DFT results

SrMg6Ge2 in No. 123, As_Ge, 1 in 8
functional: rVV10
DOS within ~0.4 eV of E_F: 0.358 states/eV per atom

CuH in P63mc, (11-20) surface, 7.1 Å film
functional: rSCAN
electron affinity: 3.69 eV

Pt4SSe7 in No. 156, Rh_Pt (site 4 of 4), 1 in 12
functional: HSE06+D3(BJ)
ΔE_sub: -0.68 eV

RbAgGaF6 (100) surface in No. 5, 8.6 Å film
functional: LDA
electron work function: 7.30 eV

AuAg5 (110) surface in No. 123, 8.1 Å film
functional: PET-MAD-S 1.6 (machine-learned potential)
E_surf: 1.05 J m-2

Ti4C2SbP in No. 187, neutral V_P, 32-atom cell, from the pure elements
functional: HSE06
remark: doubtful: it includes the strain energy of another functional's geometry
defect formation enthalpy ΔH_f: 2.77 eV

Pt5Pd (110) surface in No. 123, 7.8 Å film
functional: r²SCAN+SOC
remark: doubtful: it includes the strain energy of another functional's geometry
E_surf: 2.00 J m-2

Nb6WZn in I4/mmm
functional: v2-sregTM
DOS within ~0.4 eV of E_F: 1.004 states/eV per atom

PH4I in No. 129, Sb_P, 1 in 8
functional: HSE06+D3(BJ)
remark: doubtful: it includes the strain energy of another functional's geometry
ΔE_sub: 1.99 eV

Ca3CuIn3Si2 in No. 189
functional: GGA-PBEsol
elastic modulus C33: 114.2 GPa
elastic modulus C44: 50.88 GPa
ν_VRH: 0.213
polycrystalline P-wave velocity: 4.850 km/s
polycrystalline shear wave velocity: 2.928 km/s
θ_D^el: 345.1 K

ErSeI in Pmmn, sheet, 2 layers
functional: rVV10
remark: not the ground state
avg. NN distance r_NN: 2.912 Å
distance between the outermost atomic planes: 15.33 Å
mean spacing of neighbouring layers: 8.708 Å

HfGeTe (100) surface in No. 129, 5.8 Å film
functional: rev-vdW-DF2
DOS within ~0.2 eV of E_F: 0.748 states/eV per atom

monocalcium silicate (CaSiO3) in No. 63
functional: HSE06
theoretical band gap: 5.47 eV

Zn4SSeTe2 in No. 160, Al_Zn (next to 3 S and 1 Te), 1 in 16
functional: HSE06
remark: doubtful: it includes the strain energy of another functional's geometry
ΔE_sub: 1.11 eV

La2Rh3CuGa4 in P-4m2
functional: r²SCAN
DOS within ~0.4 eV of E_F: 0.682 states/eV per atom

Ca2LaPt2 in No. 139
functional: SCAN+rVV10
V/N: 25.0 A^3/atom

Sc6As3PS2 in No. 12, neutral Sc_i, 36-atom cell
functional: SG4
DOS within ~0.4 eV of E_F: 0.424 states/eV per atom

Bi5Sb7 in Cm, (010) surface, 19.9 Å film
functional: PBEsol+D3(BJ)
remark: doubtful: it includes the strain energy of another functional's geometry
E_surf: 0.83 J m-2

RhZn2Ga (0001) surface in No. 194, 15.8 Å film
functional: r²SCAN
DOS within ~0.2 eV of E_F: 0.456 states/eV per atom

LaTiPt2Zn in I-4m2
functional: MACE-MPA-0 (machine-learned potential)
K_0: 107 GPa

CaAu2Si2 in I4/mmm, (100) surface, 12.9 Å film
functional: r²SCAN
theoretical band gap: 0.00 eV

TiFe2Al5 (100) surface in No. 139, 5.9 Å film
functional: r²SCAN
magnetization M: 0.70 Bohr magnetons per atom

WMo3P6Sb2 in No. 8
functional: GGA-PBEsol
V/N: 16.0 A^3/atom

MgHfNiZn (110) surface in No. 216, 8.9 Å film
functional: HISS+SOC
theoretical band gap: 0.00 eV

Ag3In2Sb2 in P-1
functional: GGA-PBEsol
remark: doubtful: the cells may differ in a second way, such as a distortion that only some of them made, so their differences needn't come from the stated change
DOS within ~0.4 eV of E_F: 0.345 states/eV per atom

SrBiO3 in No. 15, Sn_Bi (site 2 of 2), 1 in 8
functional: SCAN
remark: doubtful: it includes the strain energy of another functional's geometry
ΔE_sub: -1.92 eV

Ca2PdAu3In2 in No. 156, Na_Ca (14-fold site), 1 in 8
functional: r²SCAN+SOC
DOS within ~0.4 eV of E_F: 0.416 states/eV per atom

SrMgGe (001) surface in No. 62, 16.9 Å film
functional: r²SCAN+D3(BJ)
E_surf: 0.92 J m-2

RhCo2Ni2Al5 in No. 123
functional: mBEEF
DOS within ~0.2 eV of E_F: 0.301 states/eV per atom
electron spin polarization in an energy window around E_F: 11.57 %
maximum site-projected spin moment: 0.727 μB

Zr3NbGa2C2 (11-20) surface in No. 156, 6.5 Å film
functional: r²SCAN
electron work function: 3.00 eV

PdNiGe in P4/nmm, In substituting for Ni, 1 in 8
functional: r²SCAN
DOS within ~0.4 eV of E_F: 0.398 states/eV per atom

FeCoPt4Ni4 in No. 99
functional: EAM (force field)
remark: doubtful: it relaxed to a cell whose proportions differ from the given one's by over 8%
elastic modulus C44: 103.0 GPa
ν_VRH: 0.383
polycrystalline P-wave velocity: 4.224 km/s
polycrystalline shear wave velocity: 1.837 km/s
θ_D^el: 268.4 K